Calculated properties

VCu3SeS3 in R3m, No. 160 by HSE06 -> calculated band-gap energy 1.90 eV
Be2PoTe in P-4m2 by HSE06 -> calculated band-gap energy 2.07 eV
TiSrLi2S4 in I-42m, No. 121 by HSE06 -> calculated band-gap energy 2.93 eV
Cd2HgAg2 in I4/mmm, No. 139 by r²SCAN+rVV10 -> calculated band-gap energy 0.00 eV
Mg3As2 in Fdd2 by DD-r²SCANH with spin-orbit coupling -> calculated band-gap energy 1.94 eV; vs experiment: Mg3As2 (cubic, Ia-3): band gap = 2.6 eV
copper molybdate in Cm, No. 8 by HSE06 -> calculated band-gap energy 3.12 eV
NbPaO5 in Pbcm, No. 57 by HSE06 -> calculated band-gap energy 4.14 eV
CoZnS2 in I-42d, No. 122 by r²SCAN+rVV10 -> calculated band-gap energy 1.30 eV